{"compound": "Ge(C2H4O2)(OH)(H2O)⁺ (aq)", "system": "distorted trigonal pyramidal, singlet, ligand bound by 1 carboxyl O, protonated at carboxyl O; ligand, in any protonation state: acetate", "method": "ωB97M-V/SMD//B3LYP-D4 with no outer waters", "intrinsic atomic orbital charge on Ge [e]": 1.00, "intrinsic atomic orbital charge on the acetate ligand [e]": 0.16, "intrinsic atomic orbital charge on the hydroxide ligand [e]": -0.40, "intrinsic atomic orbital charge on the water ligand [e]": 0.25, "intrinsic atomic orbital charge on the most positive H [e]": 0.453}
{"compound": "aqueous [Ge(C6H5O)(OH)3(H2O)]", "system": "trigonal bipyramidal, singlet, ligand bound by 1 phenolic O; ligand, in any protonation state: phenolate", "method": "ωB97M-V/SMD//B3LYP-D4 with no outer waters", "intrinsic atomic orbital charge on Ge [e]": 1.74, "intrinsic atomic orbital charge on the phenolate ligand [e]": -0.54, "intrinsic atomic orbital charge on the water ligand [e]": 0.17, "mean intrinsic atomic orbital charge per hydroxide ligand [e]": -0.46, "intrinsic atomic orbital charge on the most positive H [e]": 0.436}